First-principles data

trigonal BaMg₂P₂(0001) with a hexagonal Co(0001) overlayer, lattice match 2 by r2SCAN+rVV10 (remark: this method failed a lab check: work of separation) → work of separation 1.65 J/m²